α-aluminum(III) oxide (R$\bar{3}$c, rhombohedral), point defect Ir$_{Al}$, q = +1, S = 1/2, approximately C3 symmetry by r²SCAN on HSE06 geometries -> net spin on all the Al atoms 0.01 electrons, net spin on all the Ir atoms 0.67 electrons, net spin on all the O atoms 0.32 electrons